Calculated properties

According to r²SCAN, Tb<sub>2</sub>MgNi<sub>2</sub> (space group P4/mbm, no. 127) has a theoretical density of 7.61 g/cm^3, a formation energy with respect to competing phases of 4 meV/atom and a Fermi-level density of states of 0.73 per eV per atom.

At the r²SCAN level, BaPbAl<sub>4</sub>O<sub>8</sub> (space group Pmn2<sub>1</sub>, no. 31) shows a theoretical density of 4.76 g/cm^3, a formation energy with respect to competing phases of 22 meV/atom and a crystal binding energy relative to isolated atoms of 6.00 eV per atom.

At the r²SCAN level, Sc<sub>2</sub>Tc<sub>3</sub>Ge (space group P6<sub>3</sub>/mmc, no. 194) shows a theoretical density of 7.55 g/cm^3, a formation energy with respect to competing phases of 37 meV/atom, a crystal binding energy relative to isolated atoms of 5.58 eV per atom and a Fermi-level density of states of 0.57 per eV per atom.

According to r²SCAN, Hf2PbC (space group P63/mmc) has a theoretical density of 13.32 g/cm^3, a crystal binding energy relative to isolated atoms of 6.51 eV per atom and a Fermi-level density of states of 0.36 per eV per atom.

At the r²SCAN level, MgNb<sub>12</sub>PbSi<sub>4</sub>C<sub>6</sub> (space group P-6, no. 174) shows a theoretical density of 7.26 g/cm^3, a formation energy with respect to competing phases of 142 meV/atom, a crystal binding energy relative to isolated atoms of 6.60 eV per atom and a Fermi-level density of states of 0.39 per eV per atom.

At the r2SCAN+rVV10 level, Li<sub>2</sub>BeGeTe<sub>4</sub> (space group I-4, no. 82) shows a theoretical density of 4.55 g/cm^3, a formation energy with respect to competing phases of 8 meV/atom and a crystal binding energy relative to isolated atoms of 3.22 eV per atom.

At the r²SCAN level, Th<sub>8</sub>GeSi<sub>7</sub> (space group Cm, no. 8) shows a theoretical density of 8.98 g/cm^3, a formation energy with respect to competing phases of 17 meV/atom, a crystal binding energy relative to isolated atoms of 5.98 eV per atom and a Fermi-level density of states of 0.52 per eV per atom.

According to r²SCAN, V<sub>2</sub>W<sub>4</sub>O<sub>17</sub> (space group P1, no. 1) has a theoretical density of 5.62 g/cm^3, a formation energy with respect to competing phases of 27 meV/atom and a crystal binding energy relative to isolated atoms of 6.23 eV per atom.

When Bi2Te3 (R-3m) is measured, the cohesive energy is 2.34 eV per atom (heats of formation). When Bi2Te3 (tetradymite, R-3m) is measured, the density is 7.73 g/cm³. According to r2SCAN+rVV10, Bi<sub>2</sub>Te<sub>3</sub> (space group Fd-3m, no. 227) has a theoretical density of 5.83 g/cm^3, a formation energy with respect to competing phases of 356 meV/atom and a crystal binding energy relative to isolated atoms of 2.44 eV per atom.

At the r2SCAN+rVV10 level, CdZnIn<sub>4</sub>Se<sub>4</sub>S<sub>4</sub> (space group P-4, no. 81) shows a theoretical density of 4.90 g/cm^3, a formation energy with respect to competing phases of 31 meV/atom and a crystal binding energy relative to isolated atoms of 3.37 eV per atom.

According to r2SCAN+rVV10, Y<sub>2</sub>GeTe<sub>4</sub> (space group R-3m, no. 166) has a theoretical density of 5.59 g/cm^3, a formation energy with respect to competing phases of 97 meV/atom and a crystal binding energy relative to isolated atoms of 4.38 eV per atom.

According to r2SCAN+U, Ga2Mo3O12 (space group P2/c) has a theoretical density of 5.46 g/cm^3 and a formation energy with respect to competing phases of 36 meV/atom.

According to r²SCAN, Be10AlCl3F20 (space group C2) has a theoretical density of 1.94 g/cm^3, a formation energy with respect to competing phases of 38 meV/atom and a crystal binding energy relative to isolated atoms of 5.12 eV per atom.

At the r2SCAN+rVV10 level, AgZr7S14 (space group P-3) shows a theoretical density of 3.97 g/cm^3, a crystal binding energy relative to isolated atoms of 5.70 eV per atom and a Fermi-level density of states of 0.298 per eV per atom.

According to r²SCAN, W<sub>2</sub>O<sub>5</sub> (space group P-1, no. 2) has a theoretical density of 9.14 g/cm^3, a formation energy with respect to competing phases of 33 meV/atom, a crystal binding energy relative to isolated atoms of 6.52 eV per atom and a Fermi-level density of states of 0.18 per eV per atom.

According to PBEsol, CaZr<sub>20</sub>Nb<sub>6</sub>N<sub>27</sub> (space group Fm-3m, no. 225) has a theoretical density of 7.47 g/cm^3, a formation energy with respect to competing phases of 37 meV/atom and a Fermi-level density of states of 0.29 per eV per atom.

According to r²SCAN, Mn<sub>5</sub>Fe<sub>2</sub> (space group C2/m, no. 12) has a theoretical density of 6.87 g/cm^3, a crystal binding energy relative to isolated atoms of 3.56 eV per atom and a Fermi-level density of states of 0.448 per eV per atom.

According to PBEsol, TiGeSi (space group Cmcm, no. 63) has a theoretical density of 5.56 g/cm^3, a formation energy with respect to competing phases of 5 meV/atom and a Fermi-level density of states of 0.25 per eV per atom.

Experimentally, SiO2 (amorphous, fused quartz) has a density of 2200 kg/m³ (298 K). Experimentally, SiO2 (phase not stated) has a cohesive energy of 6.43 eV per atom (heats of formation). At the r2SCAN+rVV10 level, pure-silica chabazite (SiO<sub>2</sub>) shows a theoretical density of 1.52 g/cm^3, a formation energy with respect to competing phases of 50 meV/atom and a crystal binding energy relative to isolated atoms of 6.51 eV per atom.

According to r²SCAN, Sc2VN3 (space group I4/mmm) has a theoretical density of 4.80 g/cm^3, a crystal binding energy relative to isolated atoms of 6.34 eV per atom and a Fermi-level density of states of 0.085 per eV per atom.

According to r²SCAN, NaBaV<sub>3</sub>O<sub>9</sub> (space group P-6c2, no. 188) has a theoretical density of 3.20 g/cm^3, a formation energy with respect to competing phases of 54 meV/atom and a crystal binding energy relative to isolated atoms of 5.70 eV per atom.

At the r2SCAN+rVV10 level, Cs<sub>3</sub>RbTe (space group Pm-3m, no. 221) shows a theoretical density of 2.40 g/cm^3, a formation energy with respect to competing phases of 121 meV/atom, a crystal binding energy relative to isolated atoms of 1.77 eV per atom and a Fermi-level density of states of 0.15 per eV per atom.

Measurements on LiInTe2 (I-42d) find a density of 4.87 g/cm³ (tetragonal). According to r²SCAN, chalcopyrite LiInTe<sub>2</sub> (space group I-42d, no. 122) has a theoretical density of 4.69 g/cm^3, a formation energy with respect to competing phases of -39 meV/atom and a crystal binding energy relative to isolated atoms of 2.91 eV per atom.

At the HSE06 level, La7Ti8Sb8AsO48 (space group P1) shows a theoretical density of 5.47 g/cm^3 and a formation energy with respect to competing phases of 34 meV/atom.

According to r2SCAN+rVV10, Rh<sub>2</sub>SnAs (space group Pmn2<sub>1</sub>, no. 31) has a theoretical density of 9.91 g/cm^3, a formation energy with respect to competing phases of 49 meV/atom, a crystal binding energy relative to isolated atoms of 5.09 eV per atom and a Fermi-level density of states of 0.20 per eV per atom.

According to r2SCAN+U, Sc<sub>7</sub>W<sub>3</sub>O<sub>20</sub> (space group P2/c, no. 13) has a theoretical density of 5.64 g/cm^3 and a formation energy with respect to competing phases of 37 meV/atom.

According to r²SCAN, HfSiS (space group P4/nmm, no. 129) has a theoretical density of 7.94 g/cm^3, a formation energy with respect to competing phases of -74 meV/atom, a crystal binding energy relative to isolated atoms of 5.92 eV per atom and a Fermi-level density of states of 0.12 per eV per atom.

At the r²SCAN level, FeNiPt (space group Cmmm, no. 65) shows a theoretical density of 13.35 g/cm^3, a formation energy with respect to competing phases of 23 meV/atom, a crystal binding energy relative to isolated atoms of 5.25 eV per atom and a Fermi-level density of states of 0.75 per eV per atom.

According to r²SCAN, Ta<sub>4</sub>Ge<sub>2</sub>C<sub>3</sub> (space group P-3m1, no. 164) has a theoretical density of 12.64 g/cm^3, a crystal binding energy relative to isolated atoms of 7.42 eV per atom and a Fermi-level density of states of 0.33 per eV per atom.

At the r²SCAN level, K6NiPtH2S4O12Cl4 (space group Cm) shows a theoretical density of 2.88 g/cm^3, a formation energy with respect to competing phases of 98 meV/atom and a crystal binding energy relative to isolated atoms of 3.95 eV per atom.

At the r²SCAN level, Tm<sub>2</sub>ZrNi<sub>2</sub> (space group Pnnm, no. 58) shows a theoretical density of 8.94 g/cm^3, a formation energy with respect to competing phases of 36 meV/atom and a Fermi-level density of states of 0.94 per eV per atom.

At the r²SCAN level, TiIr (space group P4/mmm, no. 123) shows a theoretical density of 13.41 g/cm^3, a formation energy with respect to competing phases of 24 meV/atom, a crystal binding energy relative to isolated atoms of 6.82 eV per atom and a Fermi-level density of states of 0.93 per eV per atom.